Calculated properties

Formula	Space group	Method	Remark	Result
MnFe2Ni3	P2/m	MEAM (force field)	-	VRH shear modulus G 38.63 GPa; VRH-averaged elastic modulus E 107.8 GPa; Poisson's ratio (Voigt–Reuss–Hill average) 0.395; polycrystalline longitudinal sound velocity 5.217 km/s; vt (polycrystal) 2.171 km/s; Debye temperature from elastic wave velocities 323.2 K
InScB2Sb4	I-42m	MACE-MPA-0 (machine-learned potential)	doubtful: it relaxed to a cell whose proportions differ from the given one's by over 8%	VRH shear modulus G 10.04 GPa; VRH-averaged elastic modulus E 28.00 GPa; C11 54.71 GPa; C12 34.47 GPa; C13 36.36 GPa; C33 82.79 GPa
BiSb3Se6	Pm	PET-MAD-S 1.6+D3(BJ) (machine-learned potential)	-	VRH shear modulus G 20.31 GPa; VRH-averaged elastic modulus E 51.14 GPa; highest zone-center phonon frequency of the computed cell 206.2 cm^-1; ΔH_mix relative to Bi2Se3 (R-3m) and Sb2Se3 (R-3m) -1.062 meV atom⁻¹; Poisson's ratio (Voigt–Reuss–Hill average) 0.259
Hf2GaB6	P6/mmm	MACE-MPA-0 (machine-learned potential)	-	VRH shear modulus G 134.2 GPa; VRH-averaged elastic modulus E 332.4 GPa; C11 430.0 GPa; C12 116.6 GPa; C13 117.5 GPa; C33 352.2 GPa
BeAg2I4	I-42m	PET-OMAD-S (machine-learned potential)	-	VRH shear modulus G 6.16 GPa; VRH-averaged elastic modulus E 16.36 GPa; C11 20.40 GPa; C12 9.96 GPa; C13 15.42 GPa; C33 25.24 GPa
ZrRu6P4	P-6m2	PET-OMAD-S (machine-learned potential)	-	VRH shear modulus G 98.06 GPa; VRH-averaged elastic modulus E 260.1 GPa; C11 422.4 GPa; C12 168.7 GPa; C13 181.0 GPa; C33 347.5 GPa
Pb4SnSe2Te3	R3m	MACE-MPA-0 (machine-learned potential)	-	VRH shear modulus G 20.56 GPa; VRH-averaged elastic modulus E 52.57 GPa; C11 65.77 GPa; C12 22.57 GPa; C13 30.79 GPa; C33 56.65 GPa
Cs2SrCaBr6	Fm-3m	PBEsol	-	VRH shear modulus G 9.46 GPa; VRH-averaged elastic modulus E 24.62 GPa; C11 48.18 GPa; C12 6.79 GPa; C44 5.26 GPa
RuCo2Ga3	P4/mmm	PET-OMat-S (machine-learned potential)	-	VRH shear modulus G 75.33 GPa; VRH-averaged elastic modulus E 197.7 GPa; C11 241.3 GPa; C12 144.7 GPa; C13 133.4 GPa; C33 274.5 GPa
TiCuAl4	P4/mmm	MACE-MPA-0 (machine-learned potential)	-	VRH shear modulus G 31.20 GPa; VRH-averaged elastic modulus E 83.93 GPa; C11 106.7 GPa; C12 91.10 GPa; C13 74.07 GPa; C33 121.2 GPa
Na2SnBr4	Cmmm	PBEsol	-	VRH shear modulus G 7.57 GPa; VRH-averaged elastic modulus E 19.02 GPa; Poisson's ratio (Voigt–Reuss–Hill average) 0.257; polycrystalline longitudinal sound velocity 2.481 km/s; vt (polycrystal) 1.419 km/s
Sc2HfSnC	P4/mmm	PET-OMAD-S (machine-learned potential)	-	VRH shear modulus G 76.11 GPa; VRH-averaged elastic modulus E 187.2 GPa; C11 223.9 GPa; C12 48.17 GPa; C13 55.63 GPa; C33 278.7 GPa
Ta2FeCoCu4	Cmmm	EAM (force field)	-	VRH shear modulus G 52.53 GPa; VRH-averaged elastic modulus E 141.9 GPa; Poisson's ratio (Voigt–Reuss–Hill average) 0.350; polycrystalline longitudinal sound velocity 4.348 km/s; vt (polycrystal) 2.088 km/s; Debye temperature from elastic wave velocities 300.4 K
La2ZnAgGe2	P-6m2	MACE-MPA-0 (machine-learned potential)	-	VRH shear modulus G 36.22 GPa; VRH-averaged elastic modulus E 91.46 GPa; C11 133.2 GPa; C12 42.04 GPa; C13 46.32 GPa; C33 69.44 GPa
PdGa2	I4/mcm	PET-MAD-S 1.6 (machine-learned potential)	-	VRH shear modulus G 25.04 GPa; VRH-averaged elastic modulus E 69.47 GPa; C11 130.1 GPa; C12 105.8 GPa; C13 76.45 GPa; C33 149.7 GPa
Ga3AlBAs5	R3m	PET-MAD-S 1.6 (machine-learned potential)	-	VRH shear modulus G 47.71 GPa; VRH-averaged elastic modulus E 117.6 GPa; C11 136.6 GPa; C12 41.53 GPa; C13 33.62 GPa; C33 169.3 GPa